With r²SCAN, we obtain for TiNbGe in P4/nmm a lattice parameter a of 3.649 Å, a c-axis length of 7.364 Å, a mass per unit volume of 7.229 g/cc, a mean nearest-neighbour distance of 2.647 Å and a separation of the closest pair of atoms of 2.580 Å. Calculations on Al₃GaGe₄Se₄ in Pm, No. 6 with r2SCAN+D3(BJ) yield an E_f of -0.54 eV per atom. With GGA-PBEsol, we obtain for a (112̄0) slab of KPF₆ in R3̄, No. 148 (7.3 Å slab) an E_surf of 0.07 J/m². Calculations on V₆Cr₂Mo₃In in Immm, No. 71 with GGA-PBEsol yield a polycrystalline longitudinal sound velocity of 6.188 km/s, a polycrystalline transverse sound velocity of 2.971 km/s and a Debye temperature from elastic wave velocities of 415.4 K.